r²SCAN gives an O atom (bonded to 3 Ga; 2.46 Å from the defect) at an O vacancy (charge 0; the missing O was bonded to 2 Ga and 2 Zn; nearest metals Ga at 1.2 Å, Zn at 1.8 Å, Zn at 1.9 Å, Ga at 2.6 Å and Ga at 2.9 Å) in low-density a-InGaZnO4 (ρ = 5.53 g/cm³) (remark: such values missed their lab check; a learned potential made the glass) a NQCC C_Q for ¹⁷O of 5.78 MHz and an EFG asymmetry parameter η of 0.26.